RbInZr2O6 in I-42m, at 2 GPa
functional: HSE06@PBE
computed E_g^dir: 3.198 eV